DFT results

DFT (PBEsol) gives monoclinic Cu2SnS3 (-3.6% uniaxial strain along [010], other dimensions held) a mean distance to the nearest neighbour of 2.267 Å, a shortest distance from Sn to its first shell of neighbours of 2.389 Å and a longest distance from Sn to its first shell of neighbours of 2.496 Å.